[r2SCAN+rVV10] Sr2PbMgNb2O9 in P-3m1 (remark: doubtful: the cell and its end members may not have kept one structure): energy of mixing ΔE_mix (reference states: Sr3MgNb2O9 and Pb3MgNb2O9, both in space group P-3m1) = 1.354 meV per atom